Simulation summary

When Sc2Co5NiB2 [P4/mbm] is calculated with r2SCAN, the electric field gradient V_zz at Sc is -2.92 ×10²¹ V/m², the quadrupole asymmetry parameter for scandium is 0.89, the Sc NQCC (absolute value) is 15.5 MHz, the highest pure quadrupole resonance frequency of scandium is 3.04 MHz, the electric field gradient V_zz at Ni is -3.31 ×10²¹ V/m² and the quadrupole asymmetry parameter for nickel is 0.00.
We ran r2SCAN on Y6CuSe5 [C2/m] and found that its Y 4d partial density of states at the Fermi level per eV per Y atom is 0.47, its Cu 3d partial density of states at the Fermi level per eV per Cu atom is 0.080 and its Se 4p partial density of states at the Fermi level per eV per Se atom is 0.060.
We ran r2SCAN on TiMoSi4 [C2/m] and found that its 400–700 nm absorption cross section per volume of a sphere in water in the small-particle limit is 9.6 μm²/μm³ and its 700–1350 nm absorption cross section per volume of a sphere in water in the small-particle limit is 5.8 μm²/μm³.
When Ba2La2Si4O13 [P-1] is calculated with r2SCAN, the calculated direct band gap is 5.66 eV.
When Y4P3Se [I4/mmm] is calculated with r2SCAN, the colour parameter L* is 61, the CIE 1976 a* coordinate is -1, the CIE 1976 b* coordinate is -4 and the CIE 1976 a,b chroma is 4.
We ran r2SCAN on Rh and found that its elastic constant C11 is 447 GPa, its elastic constant C12 is 202 GPa and its elastic constant C44 is 196 GPa. Measurements on it find a C11 of 413 GPa (single crystal), a C12 of 194 GPa (single crystal) and a C44 of 184 GPa (fcc, 300 K).
When EuCrO3 [Pnma] is calculated with r2SCAN+U, the magnetic moment at the Eu site is 6.07 Bohr magnetons.
When SrSO4 [P6422] is calculated with r2SCAN shifted to the HSE06 gap, the static refractive index n(0) is 1.53, the high-frequency dielectric constant is 2.33, the RI at 589 nm is 1.54, the Δn(λ → ∞) is 0.032, the optical birefringence at 589 nm is 0.033 and the V-number is 80. Experiment gives SrSO4 (celestine) a refractive index of 1.624 (at 589 nm, orthorhombic). Experiment gives SrSO4 (celestite, Pnma) a size of the birefringence of 0.009 (single crystal, at 589 nm).